{"formula": "trigonal Hg2ZrS2", "sg": "P-3m1", "xc": "r2SCAN+rVV10", "S NQCC (absolute value) [MHz]": 1.67, "max. NQR freq. (S) [MHz]": 0.834}
{"formula": "orthorhombic SrZnAs2", "sg": "Pnma", "xc": "r²SCAN", "Zn NQCC (absolute value) [MHz]": 3.36, "max. NQR freq. (Zn) [MHz]": 0.965}
{"formula": "rhombohedral CsK2CoH6", "sg": "R-3", "xc": "r²SCAN", "K NQCC (absolute value) [MHz]": 0.765, "max. NQR freq. (K) [MHz]": 0.382, "electric field gradient V_zz at Co [×10²¹ V/m²]": -0.69, "EFG asymmetry parameter η at the Co site": 0.00, "Co NQCC (absolute value) [MHz]": 6.99, "max. NQR freq. (Co) [MHz]": 1.50}
{"formula": "Sr3ScHf2As6", "sg": "C2/m", "xc": "r2SCAN+rVV10", "Hf NQCC (absolute value) [MHz]": 206, "max. NQR freq. (Hf) [MHz]": 44.2}
{"formula": "CaMgCuGa", "sg": "C2/m", "xc": "r²SCAN", "Mg NQCC (absolute value) [MHz]": 3.30, "max. NQR freq. (Mg) [MHz]": 0.971, "electric field gradient V_zz at Cu [×10²¹ V/m²]": 5.29, "EFG asymmetry parameter η at the Cu site": 0.08, "Cu NQCC (absolute value) [MHz]": 28.1, "max. NQR freq. (Cu) [MHz]": 14.1}
{"formula": "BaCoO2Cl", "sg": "Cmcm", "xc": "r2SCAN+U", "Co NQCC (absolute value) [MHz]": 152, "max. NQR freq. (Co) [MHz]": 32.4, "electric field gradient V_zz at O [×10²¹ V/m²]": -2.61, "EFG asymmetry parameter η at the O site": 0.91, "O NQCC (absolute value) [MHz]": 1.62, "max. NQR freq. (O) [MHz]": 0.433}
{"formula": "tetragonal Sc2TiGaN", "sg": "P4/mmm", "xc": "r²SCAN", "Ti NQCC (absolute value) [MHz]": 64.7, "max. NQR freq. (Ti) [MHz]": 13.9, "electric field gradient V_zz at Ga [×10²¹ V/m²]": -1.87, "EFG asymmetry parameter η at the Ga site": 0.00, "Ga NQCC (absolute value) [MHz]": 7.74, "max. NQR freq. (Ga) [MHz]": 3.87}
{"formula": "cubic La3Cu3Sb4", "sg": "I-43d", "xc": "r²SCAN", "Cu NQCC (absolute value) [MHz]": 4.33, "max. NQR freq. (Cu) [MHz]": 2.17, "electric field gradient V_zz at Sb [×10²¹ V/m²]": -18.9, "EFG asymmetry parameter η at the Sb site": 0.00, "Sb NQCC (absolute value) [MHz]": 248, "max. NQR freq. (Sb) [MHz]": 74.3}
{"formula": "Ca2ZrIr3", "sg": "P63/mmc", "xc": "r²SCAN", "Zr NQCC (absolute value) [MHz]": 63.7, "max. NQR freq. (Zr) [MHz]": 19.1}
{"formula": "TiPt2Zn", "sg": "Pmmn", "xc": "r²SCAN", "Zn NQCC (absolute value) [MHz]": 3.49, "max. NQR freq. (Zn) [MHz]": 0.992}
{"formula": "tetragonal ZrPd5Zn", "sg": "P4/mmm", "xc": "r²SCAN", "Zn NQCC (absolute value) [MHz]": 4.22, "max. NQR freq. (Zn) [MHz]": 1.27}
{"formula": "monoclinic CaLaFeTaO6", "sg": "Pc", "xc": "r2SCAN+U", "La NQCC (absolute value) [MHz]": 54.1, "max. NQR freq. (La) [MHz]": 11.4, "electric field gradient V_zz at Fe [×10²¹ V/m²]": 17.2, "EFG asymmetry parameter η at the Fe site": 0.16, "electric field gradient V_zz at Ta [×10²¹ V/m²]": -5.05, "EFG asymmetry parameter η at the Ta site": 0.94}
{"formula": "BaCuZn", "sg": "C2/m", "xc": "r²SCAN", "Cu NQCC (absolute value) [MHz]": 22.6, "max. NQR freq. (Cu) [MHz]": 12.5, "electric field gradient V_zz at Zn [×10²¹ V/m²]": 4.38, "EFG asymmetry parameter η at the Zn site": 0.30, "Zn NQCC (absolute value) [MHz]": 12.9, "max. NQR freq. (Zn) [MHz]": 3.81}
{"formula": "tetragonal KMnCl2F", "sg": "P4/mmm", "xc": "r2SCAN+U", "Mn NQCC (absolute value) [MHz]": 50.0, "max. NQR freq. (Mn) [MHz]": 15.0, "electric field gradient V_zz at Cl [×10²¹ V/m²]": 7.73, "EFG asymmetry parameter η at the Cl site": 0.33, "Cl NQCC (absolute value) [MHz]": 15.3, "max. NQR freq. (Cl) [MHz]": 7.78}
{"formula": "ScMgIn", "sg": "P-62m", "xc": "r²SCAN", "Mg NQCC (absolute value) [MHz]": 1.28, "max. NQR freq. (Mg) [MHz]": 0.363}
{"formula": "orthorhombic Ba3Al2Ge2", "sg": "Immm", "xc": "r²SCAN", "Ge NQCC (absolute value) [MHz]": 10.4, "max. NQR freq. (Ge) [MHz]": 1.64}
{"formula": "orthorhombic LaMgNi10", "sg": "Pmmm", "xc": "r²SCAN", "Mg NQCC (absolute value) [MHz]": 8.34, "max. NQR freq. (Mg) [MHz]": 2.49}
{"formula": "orthorhombic Cs2ZnSe2", "sg": "Ibam", "xc": "r2SCAN+rVV10", "Zn NQCC (absolute value) [MHz]": 4.16, "max. NQR freq. (Zn) [MHz]": 1.18, "electric field gradient V_zz at Se [×10²¹ V/m²]": -12.9, "EFG asymmetry parameter η at the Se site": 0.26}
{"formula": "orthorhombic Hf2Co2Si", "sg": "Cmmm", "xc": "r²SCAN", "Co NQCC (absolute value) [MHz]": 91.1, "max. NQR freq. (Co) [MHz]": 19.5, "electric field gradient V_zz at Si [×10²¹ V/m²]": -7.08, "EFG asymmetry parameter η at the Si site": 0.63}
{"formula": "rhombohedral Sc2Ni3Rh", "sg": "R-3m", "xc": "r²SCAN", "Ni NQCC (absolute value) [MHz]": 13.3, "max. NQR freq. (Ni) [MHz]": 6.72, "electric field gradient V_zz at Rh [×10²¹ V/m²]": -9.71, "EFG asymmetry parameter η at the Rh site": 0.00}
{"formula": "hexagonal KSrBe2(BO3)2F", "sg": "P63/m", "xc": "r²SCAN", "Sr NQCC (absolute value) [MHz]": 54.2, "max. NQR freq. (Sr) [MHz]": 9.04, "electric field gradient V_zz at Be [×10²¹ V/m²]": 0.52, "EFG asymmetry parameter η at the Be site": 0.00, "Be NQCC (absolute value) [MHz]": 0.663, "max. NQR freq. (Be) [MHz]": 0.331}
{"formula": "CdSnAsP", "sg": "I212121", "xc": "r2SCAN+rVV10", "As NQCC (absolute value) [MHz]": 115, "max. NQR freq. (As) [MHz]": 62.3, "electric field gradient V_zz at P [×10²¹ V/m²]": -6.12, "EFG asymmetry parameter η at the P site": 0.74}
{"formula": "monoclinic Y8Ni2Ru", "sg": "C2/m", "xc": "r²SCAN", "Ru NQCC (absolute value) [MHz]": 33.8, "max. NQR freq. (Ru) [MHz]": 9.15}
{"formula": "orthorhombic LaPd5Ga2", "sg": "Immm", "xc": "r²SCAN", "Ga NQCC (absolute value) [MHz]": 20.2, "max. NQR freq. (Ga) [MHz]": 10.5}